Zr (space group P63/mmc), Cd migration by the vacancy mechanism, on Zr's site, paired with a vacancy of Zr | optB86b-vdW on r2SCAN geometries (remark: the same calculation in r2SCAN missed its lab check on differences between solutes) | activation energy for diffusion including vacancy formation, thermal equilibrium vacancies 2.85 eV | diffusion activation energy at constant vacancy concentration 0.68 eV
3R-MoS2, Mo-site C | DD-RSH-CAM | 0–0 transition energy for electron capture starting from charge state 0 0.92 eV | E_rel (e⁻ capture at q = 0) 0.09 eV | vertical emission energy for radiative electron capture by the 0 state 0.82 eV | emission FWHM at room temperature for electron capture in charge state 0 0.17 eV
amorphous In-Zn mixed oxide with a molar In-to-Zn ratio of 2:1, O atom (of a hydroxyl; neighbours Zn at 1.91 Å (which has 4 O), In at 2.30 Å (6 O); H at 0.976 Å; 0.98 Å from the defect) at interstitial H (charge +1; as a hydroxyl; nearest metals Zn at 2.4 Å, In at 2.6 Å, In at 2.8 Å, In at 2.9 Å and In at 3.0 Å), 1 eV line broadening, absolute energy scale set by the measured peak of ZnO | r2SCAN with a full core hole (remark: not checked against measurements; a learned potential made the glass; the structure isn't a minimum in HSE06) | O K-edge absorption cross section at the 1st of 2 peaks 1.36 Mb | O K-edge XAS peak cross-section (peak 2 of 2) 0.77 Mb
reaction Ru(C2H5)Cp(CO)2* → RuCp(CO)2* + C2H5* on Ru(10-15) precovered with 8.9 O per nm², supercell area of 1.69 nm² | r2SCAN+rVV10//rev-vdW-DF2 (remark: the same calculation in rev-vdW-DF2 missed its lab check on clean surfaces' barriers; the layer rearranges into a higher form than its reference, and a lower one may exist; the layer has a lower arrangement that the search missed; the program warned about an electronic state; the search may have missed a lower arrangement of the layer) | forward activation barrier from the adsorbed reactant 0.94 eV
amorphous 2:3:1 indium-gallium-zinc oxide, O atom (bonded to 2 Ga and 1 Zn; 3.65 Å from the defect) at an O vacancy holding two H (charge 0; as two H on metals; the missing O was bonded to 2 In and 1 Ga; nearest metals Ga at 1.8 Å, In at 2.1 Å, In at 2.5 Å, Ga at 3.0 Å and Zn at 3.0 Å) | DFT (r2SCAN) (remark: such values missed their lab check; a learned potential made the glass) | ¹⁷O quadrupole coupling constant (C_Q) 3.78 MHz | asymmetry parameter of the nuclear quadrupole interaction 0.80
amorphous In-Zn mixed oxide with a molar In-to-Zn ratio of 1:5, In atom (bonded to 6 O at 2.15 to 2.30 Å), defect-free quenched configuration #6 | DFT (r2SCAN) (remark: such values missed their lab check, which had only other elements; a learned potential made the glass) | indium-115 quadrupolar coupling C_Q 138 MHz | asymmetry parameter of the nuclear quadrupole interaction 0.64
one H atom on free-standing pristine monolayer 1H-MoS2, where it lands | RPBE-D3(0) on r2SCAN+rVV10 geometries | total magnetization 1 Bohr magnetons
N_O substitutional defect near the Al2O3/GaN(0001) interface, 1.8 Å into amorphous Al2O3 from interface 2 (N face, (000-1), of GaN), site bonded to 3 Al | hybrid DFT (HSE06) (remark: one site in one model; includes a wider rearrangement of the stack; this method missed its lab check) | U_eff = E(q+1) + E(q−1) − 2E(q) at q = +1 -0.04 eV
GaAs, pair made of As-site S and the Ga vacancy, charge 0, spin 1, about Cs symmetry, nucleus: As with 4 Ga at 2.45 to 2.47 Å, 4.07 Å from the atom with the most spin, mean of 2 alike | DD-PBE0 on HSE06 geometries (remark: the ground state is unsure; the isotropic part lacks core polarization) | ⁷⁵As isotropic hfcc 5.44 MHz | axial hyperfine interaction parameter b for ⁷⁵As (where A∥ = a + 2b) 8.09 MHz
MgZn3Se4 (space group P-43m), interstitial W, an ordered alloy | DFT (r2SCAN) (remark: this charge state isn't settled) | minimum W–Zn interatomic distance in charge state 0 2.46 angstrom | minimum W–Zn interatomic distance in charge state -1 2.48 angstrom
p(2×2) asymmetric-dimer reconstruction of clean Si(100), C atom (bonded to H and 2 C; one of 3 alike) of intact adsorbed phenol, areal coverage of 0.85 per square nanometer | HSE06 ΔSCF on r2SCAN+rVV10 geometries (remark: not checked against measurements) | core-level C 1s binding-energy shift (relative to C bonded to H and 2 C in gaseous phenol, a mean over 3 such atoms) -1.11 eV
N_O near the a-SiO2/a-InGaZnO4 interface, 1.3 Å into the amorphous InGaZnO4 from interface 1, at a site bonded to 1 Ga + 2 In, Fermi level at the VBM of amorphous InGaZnO4, against N2 molecules and O2 molecules | hybrid DFT (HSE06) (remark: one site in one model; not checked against measurements) | E^f (q = 0) 4.56 eV | E^f (q = -1) 6.72 eV